Computed values

We ran AM05 on Ge replacing Sn (Ge(Sn)) in Ba4LaSn3O12 (barium lanthanum tin oxide) (space group Im-3m, #229) (1/6 substitution) and found that its mean density of states in a window of roughly ±0.4 eV centred on E_F is 0.528 states/eV per atom.